compound & space group & case & functional & remark & result \\
\hline
beta-silicon nitride & - & substitutional Ta on the Si site, net spin 0 μB at charge +1 and 1 μB at charge 0 & HSE06 & such barriers missed their lab check, and real ones can be far lower & classical barrier to electron trapping by the defect in charge state +1, from configuration-coordinate curves 2.00 eV; Marcus-theory energy barrier to electron capture, initial charge +1 1.28 eV; classical barrier for hole capture at charge state 0 (configuration-coordinate diagram) 1.89 eV; activation barrier for capture of a hole at charge 0, Marcus model 1.84 eV \\
zircon-type hafnium silicate & - & vacancy on the Hf sublattice, net spin 1 μB at charge -3 and 0 μB at charge -4 & HISS & one charge is never the lowest (negative U); the carrier changes its orbital on the way; from an extrapolated curve; such barriers missed their lab check, and real ones can be far lower & classical barrier for hole capture at charge state -4 (configuration-coordinate diagram) 0.18 eV \\
monoclinic hafnium oxide & - & substitutional N on the O site, on the O site with 3 Hf neighbours at a mean 2.08 Å, net spin 1 μB at charge +2 and 0 μB at charge +1, in a metastable form at charge +2 & DD-r2SCAN & one charge is never the lowest (negative U); such barriers missed their lab check, and real ones can be far lower & classical barrier to electron trapping by the defect in charge state +2, from configuration-coordinate curves 2.08 eV; Marcus-theory energy barrier to electron capture, initial charge +2 1.73 eV \\
diamond-cubic germanium & Fd$\bar{3}$m & H–vacancy complex (H$_{\mathrm{i}}$–V$_{\mathrm{Ge}}$), net spin 1 μB at charge -2 and 0 μB at charge -3 & HISS & the carrier changes its orbital on the way; from an extrapolated curve; such barriers missed their lab check, and real ones can be far lower & classical barrier for hole capture at charge state -3 (configuration-coordinate diagram) 0.79 eV \\
wurtzite gallium nitride & P6$_3$mc & vacancy–Si complex (V$_{\mathrm{N}}$–Si$_{\mathrm{Ga}}$), net spin 1 μB at charge +1 and 0 μB at charge 0 & r2SCAN & a lower electronic state was found; the pair isn't bound at some charges; such barriers missed their lab check, and real ones can be far lower & classical barrier to electron trapping by the defect in charge state +1, from configuration-coordinate curves 0.20 eV; Marcus-theory energy barrier to electron capture, initial charge +1 0.16 eV; classical barrier for hole capture at charge state 0 (configuration-coordinate diagram) 0.79 eV; activation barrier for capture of a hole at charge 0, Marcus model 0.60 eV \\
beta-Ga2O3 & C2/m & As on O's site, on the O site with 3 Ga neighbours at a mean 1.91 Å, net spin 1 μB at charge 0 and 0 μB at charge -1 & HSE06 & one charge is never the lowest (negative U); the host also self-traps holes; from an extrapolated curve; such barriers missed their lab check, and real ones can be far lower & classical barrier for hole capture at charge state -1 (configuration-coordinate diagram) 1.04 eV \\
diamond cubic silicon & Fd$\bar{3}$m & Mg on a lattice site, net spin 2 μB at charge 0 and 1 μB at charge -1 & DD-r2SCAN & the spin is unsure; the carrier changes its orbital on the way; from an extrapolated curve; such barriers missed their lab check, and real ones can be far lower & classical barrier for hole capture at charge state -1 (configuration-coordinate diagram) 0.53 eV \\
quartz (silica) & P3$_2$21 & vacancy on the Si sublattice, net spin 0 μB at charge 0 and 1 μB at charge -1, in a metastable form at charge -1 & r2SCAN & a lower electronic state was found; one charge is never the lowest (negative U); one vibration describes it poorly; such barriers missed their lab check, and real ones can be far lower & classical barrier for hole capture at charge state -1 (configuration-coordinate diagram) 0.11 eV \\
A-type lanthanum oxide & - & vacancy on the O sublattice, on the O site with 6 La neighbours at a mean 2.73 Å, net spin 1 μB at charge +1 and 0 μB at charge 0 & HSE06 & such barriers missed their lab check, and real ones can be far lower & classical barrier to electron trapping by the defect in charge state +1, from configuration-coordinate curves 0.09 eV; Marcus-theory energy barrier to electron capture, initial charge +1 0.08 eV \\
α-alumina & - & vacancy on the Al sublattice, net spin 2 μB at charge +1 and 3 μB at charge 0, in a metastable form at charge 0 & r2SCAN & the spin is unsure; a lower electronic state was found; the carrier changes its orbital on the way; one vibration describes it poorly; one charge would lose its carrier to a band; from an extrapolated curve; such barriers missed their lab check, and real ones can be far lower & classical barrier for hole capture at charge state 0 (configuration-coordinate diagram) 0.81 eV \\
ordered Hf$_{0.5}$Zr$_{0.5}$O$_2$ & Pc & substitutional Pt on the Hf site, net spin 1 μB at charge +1 and 0 μB at charge 0 & r2SCAN & the host also self-traps holes; from an extrapolated curve; such barriers missed their lab check, and real ones can be far lower & classical barrier for hole capture at charge state 0 (configuration-coordinate diagram) 0.02 eV; activation barrier for capture of a hole at charge 0, Marcus model 0.03 eV \\
IGZO & P2/m & H–vacancy complex (H$_{\mathrm{i}}$–V$_{\mathrm{Zn}}$), with its cations ordered, net spin 1 μB at charge +2 and 0 μB at charge +1 & DD-r2SCAN & the carrier changes its orbital on the way; from an extrapolated curve; such barriers missed their lab check, and real ones can be far lower & classical barrier for hole capture at charge state +1 (configuration-coordinate diagram) 0.00 eV \\
4H-silicon carbide & - & H–N complex (H$_{\mathrm{i}}$–N$_{\mathrm{C}}$), on the quasi-cubic site of C, net spin 0 μB at charge +2 and 1 μB at charge +1 & DD-r2SCAN & a lower electronic state was found; it has rearranged away from the named sites; one charge is never the lowest (negative U); the pair isn't bound at some charges; one vibration describes it poorly; from an extrapolated curve; such barriers missed their lab check, and real ones can be far lower & classical barrier to electron trapping by the defect in charge state +2, from configuration-coordinate curves 0.01 eV; Marcus-theory energy barrier to electron capture, initial charge +2 0.06 eV; activation barrier for capture of a hole at charge +1, Marcus model 0.00 eV \\
zinc-blende GaP & F-43m & Tc on Ga's site, net spin 1 μB at charge +1 and 0 μB at charge 0 & HSE06 & such barriers missed their lab check, and real ones can be far lower & classical barrier for hole capture at charge state 0 (configuration-coordinate diagram) 0.06 eV; activation barrier for capture of a hole at charge 0, Marcus model 0.06 eV \\
rutile (titanium dioxide) & - & substitutional Ag on the Ti site, net spin 0 μB at charge +1 and 1 μB at charge 0 & DD-r2SCAN & the same atoms are lower as another defect; depends on the cell's size; the host also self-traps holes; such barriers missed their lab check, and real ones can be far lower & classical barrier for hole capture at charge state 0 (configuration-coordinate diagram) 0.00 eV; activation barrier for capture of a hole at charge 0, Marcus model 0.00 eV \\